Simulation summary

- TlHSe (I4mm, tetragonal): r2SCAN+rVV10 heat of formation -0.1 eV/atom
- LiIrGa2 (Fm-3m): DFT (PBEsol) heat of formation -0.5 eV/atom
- barium tin oxide (BaSnO2) (Pmmn, orthorhombic): WC heat of formation -2.0 eV/atom
- CaCu2Ga3 (P6/mmm): GAM heat of formation -0.2 eV/atom
- B3Al3P2Sb4 (P3m1, trigonal): MACE-MPA-0 (machine-learned potential) (remark: doubtful: it relaxed to a cell whose proportions differ from the given one's by over 8%) heat of formation 0.2 eV/atom
- Mg2LuAs2 (P-3m1): DFT (PBEsol) heat of formation -0.8 eV/atom
- Al-Zr compound AlZr3 (P-6m2, hexagonal): hybrid DFT (HSE06) heat of formation -0.1 eV/atom
- Si4GeSn3 (Cm, monoclinic): hybrid DFT (HSE06) (remark: doubtful: it includes the strain energy of another functional's geometry) heat of formation 0.2 eV/atom
- Ti3Ru4Cu (Pmmm): DFT (PBEsol) heat of formation -0.5 eV/atom
- SrAg2GeP (I4mm, tetragonal): SCAN (remark: doubtful: it includes the strain energy of another functional's geometry) heat of formation -0.5 eV/atom
- cesium gold oxide (CsAuO2) (C2/m, monoclinic): SevenNet-0+D3(BJ) (machine-learned potential) heat of formation -0.7 eV/atom
- Hf2ZrS4Te2 (P3m1, trigonal): vdW-DF3-opt2 heat of formation -1.4 eV/atom
- CaCu2SiP (I4mm, tetragonal): hybrid DFT (HSE06) heat of formation -0.6 eV/atom
- scandium sulfide (Sc3S2) (R-3m, rhombohedral): r2SCAN+rVV10 (remark: doubtful: it includes the strain energy of another functional's geometry) heat of formation -1.8 eV/atom
- Al-Nb compound AlNb4 (C2/m, monoclinic): PET-OMat-S (machine-learned potential) heat of formation -0.1 eV/atom
- tantalum titanium germanide (TaTiGe) (Fmmm, orthorhombic): DFT (PBEsol) heat of formation -0.5 eV/atom
- scandium indium yttrium nitride (Sc2InY2N5) (I4mm, tetragonal): DFT (r2SCAN) heat of formation -1.6 eV/atom
- Al4NP2As (Pmm2, orthorhombic): PET-MAD-S 1.6 (machine-learned potential) heat of formation -0.7 eV/atom
- Ca2PF (Pmmn, orthorhombic): DFT (r2SCAN) heat of formation -2.4 eV/atom
- Ag2ZnSnSTe3 (Cm, monoclinic): DFT (PBEsol) heat of formation -0.2 eV/atom
- Y2S3 (yttrium sulfide) (C2/c, monoclinic): vdW-DF3-opt1 heat of formation -2.3 eV/atom [experimental value: Y2S3 (P21/m): formation enthalpy = -1180 kJ/mol (298 K)]
- Au2SnS2Se (Cmc21, orthorhombic): DFT (r2SCAN) heat of formation -0.2 eV/atom
- Mg2AsSbO6 (R-3, rhombohedral): DFT (PBEsol) heat of formation -1.8 eV/atom
- NbWPt2 (Pmmm): DFT (PBEsol) heat of formation -0.4 eV/atom